Calculated properties

Q: What does r²SCAN+rVV10 give for a P atom (in PH2; bonded to 2 H, and to 3 Ru of the surface) of reacted PH3 (split into PH2 (on Ru) and H (on Ru)) on Ru(0001), with a quarter layer of O in hcp hollows (2×2) (coverage 0.99 per nm²) (remark: other products may be lower)?
A: The r(P-H) is 1.41 Å, the shortest adsorbate–surface P–Ru distance is 2.28 Å, the largest P(adsorbate)–Ru(surface) bond distance is 2.77 Å and the height z (z = 0 at the top heavy atom of the adsorbate-free surface) is 0.8 Å.